Simulation summary

Calculations on the reaction Si2H6(g) + H* → Si2H5* + H2(g) (exchange with a surface group; the molecule's Si atom gives one of its own H atoms to the leaving group, and takes the surface's) at a surface Ge atom next to Ge on H-terminated Si(001)-(2×1) (2.36 nm² cell) with r²SCAN+rVV10 yield a Si-Ge bond length of the newly formed bond in the product of 2.39 angstrom and a Si-H bond length of the newly formed bond in the product of 1.49 angstrom.

Calculations on the reaction SiH2Cl2(g) + H* → SiH2Cl* + HCl(g) (exchange with a surface group; the two bonds swap partners) at a surface Ge atom on H-covered Ge(110) (1.36 nm² cell) with r²SCAN+rVV10 yield a Si-Ge bond length of the newly formed bond in the product of 2.39 angstrom.